DFT results

Y4ScAlN6 (No. 12) by PET-OMat-S+D3(BJ) (machine-learned potential) (remark: doubtful: the cell and its end members may not have kept one structure) → energy of mixing from Y2ScN3 and Y2AlN3 in the Immm structure 17.41 meV/atom